First-principles data

GaAlSb2 (space group R3m) by G0W0 with spin-orbit coupling -> theoretical band gap E_g 0.98 eV